Computed values

r2SCAN run on intermetallic La5Cu2Ag (space group I4/mcm) (remark: elastically unstable) finished: density = 6.73 g/cm³
r2SCAN run on CsBi(SeO4)2 (space group R-3) finished: mean Bader basin volume (Cs) = 37.3 Å³, mean Bader basin volume (Bi) = 17.9 Å³, mean Bader basin volume (Se) = 8.7 Å³, mean Bader basin volume (O) = 17.9 Å³